First-principles data

When trigonal CsLiPaCl6 (P-31c) is calculated with r²SCAN+rVV10, the enthalpy of formation is -2.28 eV per atom.
We ran r2SCAN on monoclinic Sc8PdAg2 (C2/m) and found that its enthalpy of formation is -0.25 eV per atom.
When monoclinic YCuSnS3 (P21/m) is calculated with r2SCAN, the enthalpy of formation is -1.21 eV per atom.
When Ni6PtCu2 (C2/m) is calculated with r2SCAN, the enthalpy of formation is 0.00 eV per atom.
When Ba4NTe (C2/c) is calculated with r²SCAN+rVV10, the enthalpy of formation is -0.98 eV per atom.
We ran r2SCAN on tetragonal FePd6Sb (P4/mmm) and found that its enthalpy of formation is -0.26 eV per atom.
When Li2SrSiSe4 (I-42m) is calculated with r2SCAN, the enthalpy of formation is -1.39 eV per atom.
When monoclinic C12H9I2N3Pb (Cc) is calculated with r²SCAN+rVV10, the enthalpy of formation is -0.10 eV per atom.
When monoclinic Pd3InAl (P21/m) is calculated with r2SCAN, the enthalpy of formation is -0.63 eV per atom.
We ran r²SCAN+rVV10 on monoclinic C15H10BrHgI2N3O (P21/m) and found that its enthalpy of formation is -0.06 eV per atom.
When orthorhombic Zr6Fe2Al (Immm) is calculated with r2SCAN, the enthalpy of formation is -0.07 eV per atom.
We ran r2SCAN on orthorhombic Cs5PaF9 (Cmc21) and found that its enthalpy of formation is -3.38 eV per atom.
We ran r2SCAN on monoclinic Na4P4O12·4H2O (P21/c) and found that its enthalpy of formation is -1.89 eV per atom. In experiments on it, the formation enthalpy is -1536.8 kJ/mol for NaH2PO4 (298 K).
When orthorhombic Sr3Rh6As5 (Pmmn) is calculated with r2SCAN, the enthalpy of formation is -0.85 eV per atom.
When orthorhombic LiBaCeS3 (Cmcm) is calculated with r²SCAN+rVV10, the enthalpy of formation is -2.23 eV per atom.
When tetragonal SrTiNi2 (P4/mmm) is calculated with r2SCAN, the enthalpy of formation is -0.06 eV per atom.
We ran r2SCAN on rhombohedral La2PdPt (R-3m) and found that its enthalpy of formation is -1.02 eV per atom.
We ran r2SCAN on tetragonal CaHfPd2 (P4/mmm) and found that its enthalpy of formation is -0.71 eV per atom.
We ran r2SCAN on monoclinic Y2NiSi (P21/m) and found that its enthalpy of formation is -0.67 eV per atom.
We ran r2SCAN on SrHfTeO6 (P-31c) and found that its enthalpy of formation is -2.56 eV per atom.
We ran r2SCAN on tetragonal TiCu2 (I4/mmm) and found that its enthalpy of formation is -0.12 eV per atom.
When triclinic BaAs2Te2Se6 (P-1) is calculated with r²SCAN+rVV10, the enthalpy of formation is -0.43 eV per atom.
When monoclinic Y6As5P (C2/m) is calculated with r2SCAN, the enthalpy of formation is -1.82 eV per atom.
When rhombohedral Ba3SbO6 (R-3) is calculated with r2SCAN, the enthalpy of formation is -2.39 eV per atom.
When CaC18 (P-62m) is calculated with r²SCAN+rVV10, the enthalpy of formation is -0.02 eV per atom.
When NaBa2O (Cmme) is calculated with r²SCAN+rVV10, the enthalpy of formation is -1.43 eV per atom.
We ran r2SCAN on monoclinic CsCaCuH4 (P21/m) and found that its enthalpy of formation is -0.42 eV per atom.
We ran r2SCAN on trigonal ScFe8Al3 (P3m1) and found that its enthalpy of formation is -0.09 eV per atom.
We ran r2SCAN on Ba3LaV3O12 (Cm) and found that its enthalpy of formation is -3.14 eV per atom.
When CaNi5As3 (Cmcm) is calculated with r2SCAN, the enthalpy of formation is -0.54 eV per atom.
We ran r2SCAN on orthorhombic Sr2CaGa2Ge2 (Immm) and found that its enthalpy of formation is -0.67 eV per atom.
We ran r2SCAN on monoclinic Ce2Pt4Si2P (Cm) and found that its enthalpy of formation is -1.24 eV per atom.